Simulation summary

Task: estimate the MACE-MPA-0 (machine-learned potential) result for ordered AlTa₀.₅Nb₀.₅O₄ (space group #8).
Answer: average volume per atom 12 A^3/atom